{"compound": "Bi2Cu2ScO4S2", "space_group": "I4/mmm", "method": "r2SCAN+rVV10", "bulk modulus [GPa]": 87}